Simulation summary

Compound, Space group, Functional, Result
BaSiO₃, Pnma, HSE06, calculated VBM–CBM gap 5.93 eV
Th₃CaN₄(100) surface, Pm-3m, r2SCAN, specific surface energy 1.08 J m⁻²